Calculated properties

r2SCAN+U shifted to the HSE06 gap gives iron(III) titanate (space group #36) a refractive index at 589 nm for light polarized along a of 2.30, a real part of the refractive index for E ∥ b at 589 nm of 2.36 and a real part of the refractive index for E ∥ c at 589 nm of 2.27. When Fe2TiO5 (pseudobrookite, Cmcm) is measured, the refractive index is 2.39 (at 589 nm).

r2SCAN shifted to the HSE06 gap predicts that Tl2TcCl2F4 (space group #12) has a n at 589 nm along the indicatrix axis 25° from the crystallographic c axis of 1.88, a real part of the refractive index for E ∥ b at 589 nm of 1.93 and an index of refraction at 22° to the a-axis for a wavelength of 589 nm of 2.05.

r2SCAN shifted to the HSE06 gap gives KCO2N5 (space group #14) a n at 589 nm along the indicatrix axis 46° from the crystallographic c axis of 1.42, a real part of the refractive index for E ∥ b at 589 nm of 1.85 and an index of refraction at 39° to the a-axis for a wavelength of 589 nm of 1.91.

r2SCAN+rVV10 shifted to the HSE06 gap gives Tl3OF (space group #11) a refractive index (589 nm, nearly ⊥ bc plane) of 3.02, a real part of the refractive index for E ∥ b at 589 nm of 3.10 and a n at 589 nm along the indicatrix axis 4° from the crystallographic c axis of 3.48.

r2SCAN+U shifted to the HSE06 gap gives sodium iron double tungstate (space group #13) a real part of the refractive index for E ∥ b at 589 nm of 2.16, a n at 589 nm along the indicatrix axis 17° from the crystallographic c axis of 2.24 and an index of refraction at 17° to the a-axis for a wavelength of 589 nm of 2.25.

r2SCAN+rVV10 shifted to the HSE06 gap predicts that C14H12N2O6 (space group P21/c) has a real part of the refractive index for E ∥ b at 589 nm of 1.69, a n at 589 nm along the indicatrix axis 9° from the crystallographic c axis of 1.78 and a refractive index (589 nm, nearly ⊥ bc plane) of 2.30.

r2SCAN+rVV10 shifted to the HSE06 gap predicts that C8H8BiCl3N4 (space group #2) has a refractive index n at 57° from [010] (λ = 589 nm) of 1.80, an index of refraction at 36° to the a-axis for a wavelength of 589 nm of 1.90 and a refractive index n at 40° from [010] (λ = 589 nm) of 2.03.

r2SCAN shifted to the HSE06 gap gives CaAsO2I (space group #11) a n at 589 nm along the indicatrix axis 52° from the crystallographic c axis of 2.07, an index of refraction at 38° to the a-axis for a wavelength of 589 nm of 2.14 and a real part of the refractive index for E ∥ b at 589 nm of 2.19.

r2SCAN+rVV10 shifted to the HSE06 gap gives Pb2(C2O4)Br2 (space group C2/m) an index of refraction at 37° to the a-axis for a wavelength of 589 nm of 2.15, a real part of the refractive index for E ∥ b at 589 nm of 2.25 and a n at 589 nm along the indicatrix axis 32° from the crystallographic c axis of 2.26.

r2SCAN shifted to the HSE06 gap predicts that ThVO4F (space group C2/m) has a real part of the refractive index for E ∥ b at 589 nm of 1.87, a refractive index (589 nm, nearly ⊥ bc plane) of 1.96 and a n at 589 nm along the indicatrix axis 6° from the crystallographic c axis of 1.99.

r2SCAN shifted to the HSE06 gap gives BaTi(AsO4)2 (space group #147) a refractive index at 589 nm (E ⊥ c) of 1.89 and a real part of the refractive index for E ∥ c at 589 nm of 1.90.

r2SCAN+rVV10 shifted to the HSE06 gap gives C20H24 (space group #148) a refractive index at 589 nm (E ⊥ c) of 1.75 and a real part of the refractive index for E ∥ c at 589 nm of 1.80.